With HSE, we obtain for Cs4CuBr3 (Cmmm) a theoretical bandgap energy of 2.77 eV.
Calculations on Hg2Mg4SeTe5 (P3m1) with MACE-MPA-0 (machine-learned potential) (remark: without LO-TO splitting) yield a highest optical phonon frequency at Γ of 285 cm⁻¹.
Calculations on Mg2CdZnO4 (R-3m) (at 5 GPa) with r²SCAN yield an orientation-averaged phonon thermal conductivity at 300 K of 10.39 W m-1 K-1, an in-plane (⊥ c) lattice thermal conductivity at 300 K of 11.98 W m-1 K-1, a c-axis κ_lat at 300 K of 7.205 W m-1 K-1 and a lattice thermal conductivity (κ_xx + κ_yy + κ_zz)/3 at 300 K with one isotope per element of 10.74 W m-1 K-1.
Calculations on ordered Si0.5Sn0.5 (P63mc) (-1% (0001) biaxial strain) with HSE yield a theoretical bandgap energy of 0.98 eV.
Calculations on Ti2WIn (P4/mmm) with r²SCAN yield a density of electronic states g(E) within roughly 0.2 eV on either side of the Fermi level of 0.583 states/eV per atom and an avg. Fermi velocity v_F of 3.645 10⁵ m/s.
Calculations on LaAuSn (P63mc) (+2% (0001) biaxial strain) with r2SCAN+D3(BJ) (remark: doubtful: the average over energy may be far from the value at the Fermi level itself, and can even change the other way) yield a density of electronic states g(E) within roughly 0.2 eV on either side of the Fermi level of 0.205 states/eV per atom.
With r²SCAN, we obtain for Hf2TaCN (R3m) a basal-plane ρ_e-ph at 300 K of 30.31 μΩ-cm, a c-axis ρ_e-ph at 300 K of 19.11 μΩ-cm, a λ of 0.274 and a mean free path of electrons at 300 K of 10.02 nm.
Calculations on MnMo3S8 (R-3m) with rVV10 yield a bulk modulus B of 42 GPa.
With r²SCAN, we obtain for anti-rutile Ti2N (biaxially strained by -3% in the (110) plane, cell otherwise fixed) (remark: without LO-TO splitting) a highest optical phonon frequency at Γ of 728 cm⁻¹.
With HISS, we obtain for CoAsO4 (C2/m) (-1.2% (100) biaxial strain) a theoretical minimum direct energy gap of 5.756 eV.
With GGA-PBEsol, we obtain for ordered Hf0.5Zr1.5Pt (P4mm) (remark: without LO-TO splitting) a highest optical phonon frequency at Γ of 227 cm⁻¹.
With HISS, we obtain for Sc3HfZr2Ni6 (C2/m) (-1% (001) biaxial strain) a cell volume per atom of 15.8 Å³ per atom.